Simulation summary

Calculations on AlAuClN [R3m] (on the lattice of AgAlNCl) with vdW-DF-cx (remark: doubtful) yield a mean Fermi velocity of 2.160 10⁵ m/s. With WC, we obtain for CHfSeZr [R3m] (+2.4% biaxial strain in the (0001) plane, other dimensions held) (remark: doubtful) a mean Fermi velocity of 5.083 10⁵ m/s. Calculations on Ge2HfTi [Cmmm] with optB86b-vdW (remark: doubtful) yield a mean Fermi velocity of 4.019 10⁵ m/s. Calculations on AgAl [P-3m1] with rev-vdW-DF2 (remark: doubtful) yield a mean Fermi velocity of 7.228 10⁵ m/s. With PBEsol, we obtain for La3Sc [Imm2] (-1.2% uniaxial strain along [010]) a mean Fermi velocity of 2.171 10⁵ m/s, an energy relative to the unstrained cell of 0.804 meV/atom and a uniaxial stress, positive in tension of -0.588 GPa. Calculations on Si [P6_3/mmc] with PBE (remark: doubtful) yield a mean Fermi velocity of 14.28 10⁵ m/s. Calculations on AlCu [P4/mmm] with r²SCAN (remark: doubtful) yield a mean Fermi velocity of 8.694 10⁵ m/s. Calculations on AuCu3-type In3Y with LDA (remark: doubtful) yield a mean Fermi velocity of 6.479 10⁵ m/s. Calculations on AlCo2Cu [P4/mmm] with WC (remark: doubtful) yield a mean Fermi velocity of 1.919 10⁵ m/s. Calculations on L12 Cu3Pt with PBE (remark: doubtful) yield a mean Fermi velocity of 5.371 10⁵ m/s. With PBE, we obtain for TiPt [Pm-3m] (on the lattice of TiFe) (remark: doubtful) a mean Fermi velocity of 4.639 10⁵ m/s. Calculations on HfN2Nb [P4/mmm] with PBE (remark: doubtful) yield a mean Fermi velocity of 8.134 10⁵ m/s. Calculations on hexagonal close-packed Ni with PBEsol (remark: doubtful) yield a mean Fermi velocity of 2.006 10⁵ m/s. With LDA, we obtain for B2 FeTi a mean Fermi velocity of 4.281 10⁵ m/s. With LDA, we obtain for GeSiSn2 [R3m] (-1% uniaxial strain along [0001]) (remark: doubtful) a mean Fermi velocity of 4.570 10⁵ m/s. Calculations on AgBiSe2 [P4/mmm] with WC (remark: doubtful) yield a mean Fermi velocity of 3.906 10⁵ m/s.